Simulation summary

ZnHgTe2 [P-4m2]; PBEsol; lowest zone-center optical phonon frequency (negative if imaginary) 30.41 1/cm; average lattice thermal conductivity at room temperature 2.369 W/m-K; κL along the c axis at room temperature 1.957 W/m-K; κl,avg (300 K, no isotope scattering) 2.390 W/m-K
ZnMoN2 [P63/mmc], -0.75% biaxial strain in the (10-10) plane; PBEsol; lowest zone-center optical phonon frequency (negative if imaginary) 72.12 1/cm
rhombohedral bismuth(III) telluride [R-3m], -3.6% uniaxial strain along [1-100]; r2SCAN+D3(BJ); lowest zone-center optical phonon frequency (negative if imaginary) 38.47 1/cm
CsNa2Bi [Pmmn], at 3 GPa; r2SCAN (remark: doubtful: the result may have an error that comes from the set-up or the analysis); lowest zone-center optical phonon frequency (negative if imaginary) 41.17 1/cm
Y3SiC [Pm-3m]; BEEF-vdW; lowest zone-center optical phonon frequency (negative if imaginary) 122.9 1/cm
Cd2STe [I-42d]; Stillinger-Weber (force field); lowest zone-center optical phonon frequency (negative if imaginary) 82.40 1/cm
TaNbRh4Al6 [I4/mmm]; r2SCAN; lowest zone-center optical phonon frequency (negative if imaginary) 110.2 1/cm
BaCrNiAs2 [I-4m2], +3.6% biaxial strain in the (100) plane; PET-OMat-S (machine-learned potential); lowest zone-center optical phonon frequency (negative if imaginary) 67.87 1/cm
Zr3Ti3Te4 [Amm2], +1% uniaxial strain along [100]; r2SCAN+D3(BJ); lowest zone-center optical phonon frequency (negative if imaginary) 62.76 1/cm
NiAu2Ga [Pmmm]; PBEsol; lowest zone-center optical phonon frequency (negative if imaginary) 40.82 1/cm
K3ClBr2 [P-3m1]; r2SCAN; lowest zone-center optical phonon frequency (negative if imaginary) 59.50 1/cm
CaYIr2 [P4/mmm]; PET-OMat-S (machine-learned potential); lowest zone-center optical phonon frequency (negative if imaginary) 93.80 1/cm
BaLa2Ga3 [P4/mmm], on the lattice of CaLa2Ga3; r2SCAN; lowest zone-center optical phonon frequency (negative if imaginary) 62.01 1/cm
GeSiC [P3m1], at 9 GPa; PBEsol; lowest zone-center optical phonon frequency (negative if imaginary) 67.96 1/cm
PbCd5S6 [R3], on the lattice of PbCd5Se6; SevenNet-0 (machine-learned potential); lowest zone-center optical phonon frequency (negative if imaginary) 42.76 1/cm
Nb2PtS4Se2 [P3m1]; rev-vdW-DF2; lowest zone-center optical phonon frequency (negative if imaginary) 20.03 1/cm